Calculated properties

Crystal; Symmetry; Case; Functional; Remark; Result
Hg₅S₂Te₃; I4̄m2; -; PBEsol; -; V/N 30.8 Å3/atom
C₂H₈FN₄O₄P; Cc; uniaxially strained by -1.5% along [001]; rVV10; doubtful: the cell isn't fully relaxed; electron effective mass 3.31 m0
Fe₃Ni; P4/mmm; -; PBEsol; -; formation energy per atom 0.05 eV/atom
Cs₃NaTe₄; Immm; uniaxially strained by +0.8% along [001]; PET-OMAD-S (machine-learned potential); -; V/N 46.5 Å3/atom
Mg₂LaAs₂; P3̄m1; +4.5% biaxial strain parallel to (0001), zero out-of-plane strain; revTPSS; -; DOS near EF (about ±0.2 eV) 0.436 states/eV per atom
CoNi₄Au₃; Cmmm; -; HISS; doubtful: the cell isn't fully relaxed; V/N 14.4 Å3/atom
TaV₂; Cmmm; -; r2SCAN; -; formation energy per atom 0.04 eV/atom
MnAsS₄; C2/m; ++− spin pattern; rev-vdW-DF2; -; nearest-neighbor distance averaged over all atoms 2.328 Å
Ti3MoRu3Co; P4mm; +3% biaxial strain in the (100) plane; HSE06; -; calculated band gap 0.00 eV
Cs₂YScS₄; P3̄m1; -; r2SCAN; -; "C33 98.00 GPa; C44 26.18 GPa; Poisson's ratio (Hill) 0.251; longitudinal sound velocity vl (polycrystalline) 4.634 km/s; vt (polycrystal) 2.673 km/s; Debye temperature from elastic constants 292.5 K"
Mg3In2O6; R3m; -; HSE06; -; bulk elastic modulus 138 GPa
MgHf₃N; Pm3̄m; -; MS0; -; DOS near EF (about ±0.2 eV) 0.555 states/eV per atom